DFT results

We ran RPBE on rescaled r2SCAN geometries on an unsupported (001) film with a thickness of 1.05 nm, made of dinickel silicide [Pnma, orthorhombic] (slab of 18 atomic planes cleaved to leave Ni 0.64 Å above the underlying Si plane on each face, conduction along [010] at 300 K) (remark: not checked against measurements) and found that its ballistic conductance normalised to width is 7.28 G₀/nm, its ballistic conductance per unit cross-sectional area is 0.526 ×10¹⁵ S/m², its ballistic conductance per unit area relative to bulk is 0.816 and its electrical conductivity normalized to the bulk value for the same constant relaxation time is 0.635.